First-principles data

tetragonal Y2Hf2O5Se2 (I4/mmm) was studied in DFT (r2SCAN), where its calculated band gap equals 2.60 eV.
Within r2SCAN+rVV10, monoclinic BaZnP (C2/m) is found to have a nearest neighbours (Zn–P) of 2.39 Å and a nearest neighbours (Ba–P) of 3.21 Å.
Within hybrid DFT (HSE06), tetragonal Sr2NiN2 (I4/mmm) is found to have a calculated band gap of 2.55 eV.
Within r2SCAN shifted to the HSE06 gap, monoclinic NaLu(SO4)2 (P2_1/m) is found to have a refractive index at long wavelengths of 1.64, an electronic permittivity of 2.68, a refractive index at 589 nm of 1.65, a birefringence at long wavelengths of 0.051, a birefringence at 589 nm of 0.053 and a Abbe number of 77.